Q: What does r2SCAN give for orthorhombic PbZrO$_{4}$ (space group #30)?
A: The mass density is 7.70 g/cm^3, the energy relative to competing phases is 41 meV per atom and the atomisation energy per atom is 5.62 eV per atom.

Task: estimate the r2SCAN result for tetragonal NiZnGa (space group #131).
Answer: mass density 7.28 g/cm^3, energy relative to competing phases 42 meV per atom, atomisation energy per atom 3.28 eV per atom and density of states at the Fermi level 0.37 per eV per atom

Q: What does r2SCAN give for monoclinic Y$_{7}$ScO$_{12}$ (space group #15)?
A: The mass density is 4.91 g/cm^3, the energy relative to competing phases is 14 meV per atom and the atomisation energy per atom is 7.21 eV per atom.

Q: What does r2SCAN give for trigonal Hf$_{16}$F (space group #164) (no spin)?
A: The mass density is 13.12 g/cm^3, the atomisation energy per atom is 6.27 eV per atom and the density of states at the Fermi level is 0.70 per eV per atom.